Calculated properties

TlAlPAs (I41md) by PBEsol -> formation energy 0.02 eV per atom
RbHgBr3 (Pm-3m) by TPSS (remark: doubtful: it includes the strain energy of another functional's geometry) -> formation energy -1.03 eV per atom